Simulation summary

With binary-encounter-Bethe (BEB) theory on G0W0 levels//ωB97X-D3(BJ), we obtain for gaseous MoOCl(OtBu) (name: (tert-butoxo)chlorooxomolybdenum) (remark: not checked against measurements) a total electron ionization cross section at 70 eV of 22.6 Å², a total electron ionization cross section at 100 eV of 22.3 Å², a total electron ionization cross section at 200 eV of 18.0 Å², a total electron ionization cross section at 500 eV of 10.7 Å² and a total electron ionization cross section at 1000 eV of 6.51 Å².

Calculations on gaseous MoH(CO)5 (name: pentacarbonylhydridomolybdenum) with binary-encounter-Bethe (BEB) theory on G0W0 levels//ωB97X-D3(BJ) (remark: not checked against measurements) yield a total electron ionization cross section at 70 eV of 20.8 Å², a total electron ionization cross section at 100 eV of 20.9 Å², a total electron ionization cross section at 200 eV of 17.5 Å², a total electron ionization cross section at 500 eV of 10.8 Å² and a total electron ionization cross section at 1000 eV of 6.65 Å².